Ta2NbCN2 in Imm2, No. 44 by r²SCAN+SOC => electronic density of states near the Fermi level (within about 0.4 eV) 0.228 states/eV per atom
CuAuAg4 intermetallic in C2/m, No. 12 by r²SCAN+D3(BJ)+SOC => electronic density of states near the Fermi level (within about 0.4 eV) 0.249 states/eV per atom
Ca2AlF8 (calcium aluminum fluoride) in C2/m, No. 12, [100], [010] shear strain component = +3% by MVS => electronic density of states near the Fermi level (within about 0.4 eV) 1.073 states/eV per atom
Mn2Ni3Cu intermetallic in P4/mmm, No. 123 by BEEF-vdW => electronic density of states near the Fermi level (within about 0.4 eV) 0.954 states/eV per atom, largest atomic spin magnetic moment 3.152 μ_B
Ta3TiC2 (tantalum titanium carbide) in P-3m1, No. 164 by GAM => electronic density of states near the Fermi level (within about 0.4 eV) 0.583 states/eV per atom, enthalpy of mixing ΔH_mix from the P-3m1 end members Ti2C and Ta2C 9.519 meV atom⁻¹
GdLaO2 (gadolinium lanthanum oxide) in C2/m, No. 12 by AM05+U => electronic density of states near the Fermi level (within about 0.4 eV) 0.381 states/eV per atom, spin polarization near EF 5.88 %, largest atomic spin magnetic moment 6.898 μ_B
Au6Sb3TeSe2 in Cm, No. 8 by DFT (r2SCAN) => electronic density of states near the Fermi level (within about 0.4 eV) 0.380 states/eV per atom, highest Gamma-point phonon wavenumber of the calculated cell 151.9 cm^-1, enthalpy of mixing ΔH_mix from the R3m end members Au2SbTe and Au2SbSe 3.013 meV atom⁻¹
SrCdCu4O6 (strontium cadmium copper oxide) in Pmm2, No. 25, (001) biaxial strain, ε∥ = +3.6%, ε⊥ = 0 by DFT (PBEsol) => electronic density of states near the Fermi level (within about 0.4 eV) 0.319 states/eV per atom, average in-plane normal stress (+ tensile, − compressive) 9.826 GPa
GaSbS2 in P2/c by BEEF-vdW => electronic density of states near the Fermi level (within about 0.4 eV) 0.137 states/eV per atom
Fe2Ta2TeSe5 in Pm by DFT (r2SCAN) (remark: not the ground state) => electronic density of states near the Fermi level (within about 0.4 eV) 0.329 states/eV per atom, spin polarization near EF -54.80 %, largest atomic spin magnetic moment 2.977 μ_B
La4Au2Zn3Ag3 in Fmm2 by rev-vdW-DF2 => electronic density of states near the Fermi level (within about 0.4 eV) 0.788 states/eV per atom
TiWGe2Si2 in F222 by optPBE-vdW => electronic density of states near the Fermi level (within about 0.4 eV) 0.374 states/eV per atom